DFT results

bare ruthenium(0001), reaction [C4H10O3P]H* + Ru(EtCp)2 → [C4H10O3P]Ru(EtCp)* + EtCpH (Ru(EtCp)2 = bis(ethylcyclopentadienyl)ruthenium) at a full inhibitor layer of butylphosphonic acid (bound by BuPO3H2 → PC4H10O3* + ½ H2; 5.7 per nm²), less one molecule per cell,, 1.57 nm² supercell, gas pressure 10 Pa / transition-state theory on rev-vdW-DF2//r2SCAN+rVV10 (remark: not checked against measurements; from a constrained structure, not a true saddle; the reference layer relaxed to a lower form; with estimated vibrations) / log10 of the rate constant of the reaction from the adsorbed state in s⁻¹ (250 °C) -24.2
bare tungsten(110), tetrakis(dimethylamido)molybdenum adsorbed on a full inhibitor layer of (dimethylamino)trimethylsilane (bound by SiMe3(NMe2) → SiC5H14N* + ½ H2; 2.0 per nm²), 1.48 nm² surface unit cell / transition-state theory on optB88-vdW//r2SCAN+rVV10 (remark: not checked against measurements; with estimated vibrations) / log10 of the rate constant of molecular desorption in s⁻¹ (150 °C) 10.4 / log10 of the rate constant of molecular desorption in s⁻¹ (250 °C) 12.0 / log10 of the rate constant of molecular desorption in s⁻¹ (350 °C) 13.0
oxygen vacancy, low-density amorphous InGaZnO4, 4.75 g/cc, sample #4, 168 atoms / hybrid DFT (HSE06) (remark: a learned potential made the glass; not checked against measurements; corrected for the glass's own relaxation) / long-range migration barrier from the deepest site (charge +2) 1.53 eV
amorphous Si3N4 with 4.3 NH2 and 4.3 NH per nm², reaction Ru(tmm)(CO)3 → Ru(tmm)(CO)2* + CO (Ru(tmm)(CO)3 = tricarbonyl(trimethylenemethane)ruthenium) at a full inhibitor layer of methanesulfonic acid (bound by MeSO3H + NH2* → CH3SO3* + NH3; 3.4 per nm²), less one molecule per cell,, 1.16 nm² cell / rev-vdW-DF2//r2SCAN+rVV10 (remark: not checked against measurements; its edge-sharing tetrahedra may be unusually reactive; one patch of a glass that a learned potential made; the slab has a lower form) / reaction energy (from the separated reactants to the adsorbed products) 0.73 eV / reaction energy (from the separated reactants to the separated products) 0.89 eV
amorphous SiO2 with 4.1 OH per nm², bis(cyclopentadienyl)ruthenium adsorbed on a full inhibitor layer of bis(dimethylamino)dimethylsilane (bound by SiMe2(NMe2)2 + H* → SiC4H12N* + C2H7N; 2.1 per nm²), 1.45 nm² cell / transition-state theory on optB88-vdW//r2SCAN+rVV10 (remark: not checked against measurements; one patch of a glass that a learned potential made; the slab has a lower form; with estimated vibrations) / Arrhenius activation energy of molecular desorption (250 °C) 0.87 eV / log10 of the rate constant of molecular desorption in s⁻¹ (150 °C) 5.9 / log10 of the rate constant of molecular desorption in s⁻¹ (250 °C) 7.9 / log10 of the rate constant of molecular desorption in s⁻¹ (350 °C) 9.2
gas-phase dissociation AuMe(C2H4)⁺ → AuMe + C2H4⁺ / ωB97M-V//ωB97X-D3(BJ) (remark: not checked against measurements) / dissociation energy at 0 K 2.99 eV
bare Mo(110), triethylaluminium adsorbed, 1.12 nm² cell / rev-vdW-DF2//r2SCAN+rVV10 (remark: this method missed its lab check on desorption) / molecular adsorption energy (negative if bound) -2.26 eV
δ-ZnCl2(100), reaction Zn* + Cl* + C2H6(g) → Zn(C2H5)* + HCl(g) at a top Zn atom (originally bonded to 4 Cl), 1.82 nm² cell / HSE06-D3(BJ)//r2SCAN+rVV10 (remark: not checked against measurements) / reaction energy of the ligand's uptake 2.23 eV
Ga2O3 with an amorphous structure, Ga atom (neighbours O at 1.84, 1.86, 1.86 and 1.86 Å; nearest metal Ga at 3.08 Å; 4.13 Å from the defect) at an O vacancy holding one H (charge 0; as H on metal; the missing O was bonded to 3 Ga; nearest metals Ga at 1.7 Å, Ga at 1.9 Å, Ga at 2.1 Å, Ga at 2.8 Å and Ga at 3.1 Å) / DFT (r2SCAN) (remark: not checked against measurements; a learned potential made the glass; this method's Ga and In couplings were 30 to 70% too small in two measured radicals; the isotropic part lacks core polarization; this form is never the stable one in HSE06) / isotropic ⁶⁹Ga hyperfine coupling 247 MHz / principal ⁶⁹Ga hyperfine value (smallest in size) 241 MHz / principal ⁶⁹Ga hyperfine value (middle in size) 241 MHz / principal ⁶⁹Ga hyperfine value (largest in size) 259 MHz
baddeleyite-type hafnium dioxide, nitrogen–indium defect pair (N_O–In_Hf), defect charge +3, O site with CN = 3, C1 point symmetry / PBEsol at r2SCAN's lattice / mean distance from N to 2 O neighbours (for the defect's N) 1.364 Å
gas-phase electron-impact dissociative ionization Ag(PH3) + e⁻ → PH3⁺ + Ag + 2e⁻ / ωB97M-V//ωB97X-D3(BJ) (remark: not checked against measurements) / thermochemical threshold energy at 0 K 10.01 eV
hydroxylated monoclinic ZrO2(-111) facet bearing 4.5 bridging OH groups per square nanometer, reaction C6H11O* + H2O → C6H12O + OH* at a full inhibitor layer of 3-hexyne (bound by hexyne + H* → C6H11*; 3.0 per nm²), 1.33 nm² supercell, gas pressure 10 Pa / transition-state theory on ωB97M-V//r2SCAN+rVV10 (remark: r2SCAN+rVV10 missed its lab check on layers' densities and losses; the top comes before the co-reactant splits) / Arrhenius activation energy of the reaction from the adsorbed state (250 °C) 1.58 eV / log10 of the rate constant of the reaction from the adsorbed state in s⁻¹ (250 °C) -2.3 / log10 of the reverse rate constant in s⁻¹ (250 °C) 5.9 / log10 of the reaction probability per collision (250 °C) -8.3
PF3 adlayer on the Si-terminated Mo5Si3 (110) facet, 1.01 nm² surface supercell / rev-vdW-DF2 (remark: not checked against measurements; at best metastable in rev-vdW-DF2; a forced packing, past saturation) / mean adsorption energy per adsorbate (negative if bound) (6.0 per nm²) -0.36 eV
the gas-phase dissociative ionization e⁻ + VCl3(OEt) → VCl2(OEt) + Cl⁺ + 2 e⁻ / ωB97M-V//ωB97X-D3(BJ) (remark: not checked against measurements) / thermochemical threshold energy at 0 K 15.96 eV
H–Si(100)(2×1) with one Si–H bond per dimer atom, C atom (in C9H17HfN2; bonded to H, 2 C and Hf; one of 5 alike) of the adsorbed product of the step Si-H* + HfCp(NMe2)3 → Si-Hf(C5H5)(NMe2)2* + HNMe2, adsorbed at a surface density of 0.85 × 10¹⁴ per cm² / PBEsol ΔSCF on r2SCAN+rVV10 geometries (remark: not checked against measurements; the product may have lower forms) / core-level C 1s binding-energy shift (relative to C bonded to H, 2 C and Hf in gaseous HfCp(NMe2)3) -0.33 eV
an N vacancy near the interface of Si3N4 on the polar faces of GaN, 3.3 Å into the GaN from interface 2, the N face, (000-1), of GaN against Si3N4, total charge +2, reaction: H in the N vacancy → the vacancy + H on a nearby anion / DFT (r2SCAN) (remark: one path at one site in one model; a higher saddle may be missing; more than one step, with one saddle converged; only H's modes are counted; not checked against measurements) / zero-point correction to the forward barrier (with hydrogen) 0.133 eV / zero-point correction to the forward barrier (with deuterium) 0.094 eV / zero-point correction to the reverse barrier (with hydrogen) -0.033 eV / zero-point correction to the reverse barrier (with deuterium) -0.023 eV / zero-point correction to the reaction energy (with hydrogen) 0.166 eV / zero-point correction to the reaction energy (with deuterium) 0.117 eV
amorphous mixed oxide of indium, gallium and zinc in the atomic proportions 1:3:2, O atom (neighbours Ga at 1.83 Å (which has 4 O), Zn at 1.93 Å (4 O), Zn at 1.96 Å (4 O); 2.37 Å from the defect) at interstitial H (charge 0; as H on metal; nearest metals Zn at 1.8 Å, Ga at 1.9 Å, Ga at 2.8 Å, Ga at 2.8 Å and Zn at 3.1 Å) / HSE06 on r2SCAN geometries (remark: a learned potential made the glass; this form is never the stable one in HSE06) / net s spin on the atom (in its PAW sphere) 0.004 electrons / net p spin on the atom (in its PAW sphere) 0.199 electrons
scandium trialuminide (Pm-3m), Sc_Al at the (111) APB, R = 1/2[1-10] / r2SCAN (VASP) / relaxation volume (far from the fault) 11.3 Å³
CH3O* → CH3* + O* on Rh(211) / harmonic transition-state theory on rev-vdW-DF2 (remark: this method missed its lab check on barriers) / log10 of the forward rate constant in s⁻¹ (200 °C) -1.7 / log10 of the forward rate constant in s⁻¹ (300 °C) 0.9 / log10 of the forward rate constant in s⁻¹ (400 °C) 2.8 / log10 of the backward rate constant in s⁻¹ (300 °C, per site at unit coverages) -2.4
amorphous Ga-Zn oxide (Ga:Zn = 1:1), Ga atom (neighbours O at 1.81, 1.83, 1.83 and 1.89 Å; nearest metal Zn at 2.81 Å; 6.13 Å from the defect) at an O vacancy holding one H (charge 0; as H on metal; the missing O was bonded to 1 Ga and 2 Zn; nearest metals Zn at 1.5 Å, Zn at 2.1 Å, Ga at 2.7 Å, Ga at 3.0 Å and Ga at 3.4 Å) / LAK on r2SCAN geometries (remark: not checked against measurements; a learned potential made the glass; the isotropic part lacks core polarization; this form is never the stable one in HSE06) / isotropic ⁶⁹Ga hyperfine coupling 71.5 MHz / principal ⁶⁹Ga hyperfine value (smallest in size) 68.0 MHz / principal ⁶⁹Ga hyperfine value (middle in size) 68.6 MHz / principal ⁶⁹Ga hyperfine value (largest in size) 78.0 MHz
single Au atom on suspended pristine single-layer h-BN, 2% biaxial tension applied / HSE06+rVV10 on r2SCAN+rVV10 geometries (remark: not checked against measurements) / barrier to pass through the sheet from where it lands 8.27 eV
transition state 2 for aqueous-phase rupture of the Si–O bond by F⁻ in a Si(OSiH3)2(OCH3)-OSiH3 cluster representing SiO2, 3 further explicit waters, etchant at 1 mol/L, associative path; at this point: Si-O breaks / ωB97M-V/SMD//B3LYP-D4 / Si-O Wiberg bond order (bond to the leaving group) 0.16 / intrinsic atomic orbital charge on the central Si 1.95 e / intrinsic atomic orbital charge on the leaving O -1.03 e
Cu (Fm-3m), free-standing 3.1 nm thick (111) film, 15 atomic layers, with 9 H atoms/nm² adsorbed in an ordered layer on the top face, 300 K, current along [10-1] / DFT (r2SCAN) (remark: not checked against measurements) / ballistic conductance per width (Fermi level shifted by -0.2 eV) 32.5 G₀/nm / ballistic conductance per width (Fermi level shifted by -0.1 eV) 32.5 G₀/nm / ballistic conductance per width (Fermi level shifted by +0.1 eV) 32.1 G₀/nm / ballistic conductance per width (Fermi level shifted by +0.2 eV) 32.0 G₀/nm
tungsten disilicide (I4/mmm), slip on (011) with slip vector [100], interlayer gap 0.99 Å at the cut, equibiaxial compressive strain of 2% within the slip plane / DFT (r2SCAN) / slip vector length 3.147 Å
gaseous GaF3, name: gallium trifluoride / r2SCAN-D4//ωB97X-D3(BJ) (remark: not checked against measurements) / adiabatic ionization energy 13.47 eV / vertical electron affinity 0.77 eV / adiabatic electron affinity 1.95 eV / anion vertical detachment energy 3.24 eV
oxidation of the Si–Ge bond in the SiGe cluster model Si(GeH3)F2-GeH3 by HO2⁻ in water, with 3 extra water molecules treated explicitly, 1 mol L⁻¹ etchant, oxidation via a multistep mechanism / ωB97M-V/SMD//B3LYP-D4 (remark: this method missed its lab check) / Gibbs energy of the reactant complex relative to the separated reactants (25 °C) 23.1 kJ/mol / Gibbs energy of the intermediate relative to the separated reactants (adduct, 25 °C) -44.5 kJ/mol / Gibbs energy of the second transition state relative to the separated reactants (Ge-O forms, Si-Ge breaks, O-O breaks and H transfer, 25 °C) -16.5 kJ/mol / Gibbs energy of the product complex relative to the separated reactants (25 °C) -516.2 kJ/mol
bare alpha-Al2O3 (0001), Al atom (bonded to 3 C, and to O and Al of the surface) of intact adsorbed AlEt3, adsorbed at a surface density of 0.73 × 10¹⁴ per cm² / r2SCAN ΔSCF on r2SCAN+rVV10 geometries (remark: its lab check passed, but had no case like this; its calibration, in a metal, may not carry over; at best metastable, as a reacted form is lower) / core-level Al 2p3/2 binding energy (from the vacuum level of the adsorbate-free surface, calibrated to one measured line) 78.35 eV
gallium zinc oxide (amorphous, 1 Ga per 5 Zn), Ga atom (neighbours O at 1.81, 1.85 and 1.91 Å; nearest metal Zn at 2.76 Å; 1.59 Å from the defect) with the most spin in its sphere at an O vacancy (charge +1; the missing O was bonded to 2 Ga and 1 Zn; nearest metals Ga at 1.6 Å, Zn at 1.8 Å, Ga at 2.1 Å, Zn at 3.4 Å and Zn at 3.4 Å) / LAK on r2SCAN geometries (remark: not checked against measurements; a learned potential made the glass; the isotropic part lacks core polarization; this form is never the stable one in HSE06) / isotropic ⁶⁹Ga hyperfine coupling 1719 MHz / principal ⁶⁹Ga hyperfine value (smallest in size) 1643 MHz / principal ⁶⁹Ga hyperfine value (middle in size) 1645 MHz / principal ⁶⁹Ga hyperfine value (largest in size) 1870 MHz
gas-phase reaction Ni(dmamp)2 + NH3 → Ni(NH2)(dmamp) + Hdmamp, dmamp: 1-dimethylamino-2-methyl-2-propoxo / PBE0-D3(BJ) (remark: not checked against measurements; a ground state's spin is unsure) / reaction enthalpy at 298 K 100.4 kJ/mol / reaction entropy at 298 K and 1 bar 98 J/(mol K)
gas-phase dissociative ionization e⁻ + GaMe(hfac) → Ga(hfac)⁺ + CH3 + 2 e⁻, hfac: hexafluoroacetylacetonato / ωB97M-V//ωB97X-D3(BJ) (remark: not checked against measurements) / thermochemical threshold energy at 0 K 10.48 eV
the gas-phase reaction Sb(tBu)Cl2 → SbCl2 + tBu / ωB97M-V//PBE0-D3(BJ) / bond dissociation enthalpy at 298 K 218.4 kJ/mol / Gibbs energy of reaction at 298 K and 1 bar 159 kJ/mol / Gibbs energy of reaction at 500 K and 1 bar 119 kJ/mol / Gibbs energy of reaction at 700 K and 1 bar 79 kJ/mol
zinc-blende GeSi (F-43m), La on Si's site / hybrid DFT (HSE06) / distance from the La atom to its nearest neighbour, Ge (charge +1) 2.79 Å / displacement of the La atom from the lattice site (charge +1) 1.18 Å / distance from the La atom to its nearest neighbour, Ge (charge 0) 2.79 Å / displacement of the La atom from the lattice site (charge 0) 1.18 Å / distance from the La atom to its nearest neighbour, Ge (charge -1) 2.81 Å / displacement of the La atom from the lattice site (charge -1) 1.17 Å